Computed values

[r²SCAN] O vacancy with added H and F near the interface of amorphous HfO2 on amorphous InGaZn4O7, distance from interface 1 into the amorphous InGaZn4O7: 0.6 Å (remark: one site in one model; shallow levels aren't counted): equilibrium charge state over the entire bandgap of amorphous InGaZn4O7 = 2 e
[r²SCAN] V_O with added F near the a-Al2O3/a-InGaZn4O7 interface, distance from interface 2 into the amorphous InGaZn4O7: 0.2 Å (remark: one site in one model; shallow levels aren't counted; includes a wider rearrangement of the stack): equilibrium charge state over the entire bandgap of amorphous InGaZn4O7 = 1 e